{"compound": "B at the (11-23)[1-100] symmetric tilt grain boundary in hcp Ru", "system": "one solute atom per 0.83 nm²", "method": "DFT (PBEsol)", "remark": "only its sign in r2SCAN was checked against measurements", "change in ideal work of separation per segregant atom, Rice-Wang thermodynamic model, segregant remaining at its as-fractured site (negative if embrittling) [eV]": 0.25}